{"compound": "structurally distorted (100)-oriented cubic TaN with a bare surface", "system": "surface Ta atom (bonded to H and 5 N; 0.5 Å below the adsorbate-free surface's top heavy atom) beside reacted HI (split into I (on Ta) and H (on Ta)), adsorption density 0.65 nm⁻²", "method": "r²SCAN on r²SCAN+rVV10 geometries", "remark": "the thin slab distorts; the surface is metastable, as it has a lower form; other products may be lower", "Bader charge of Ta (ground state) [e]": 2.02, "Bader charge of Ta (with the core hole, counting its charge) [e]": 1.48}